Simulation summary

## HfS3 (hafnium trisulfide) (P21/m), Mg substituting for Hf (MgHf), 12.5% Mg
DSH results
remark: doubtful: the cells may be in different spin or electronic states, so their differences needn't come from the stated change
theoretical largest spacing between adjacent energy levels near the Fermi level: 1.344 eV
theoretical occupied-unoccupied gap: 1.344 eV
total magnetization of the cell: 2 μB
largest atomic spin magnetic moment: 0.299 μB
experiment: undoped HfS3 (ZrSe3 type, P21/m): optical gap 1.95 eV (diffuse reflectance spectroscopy)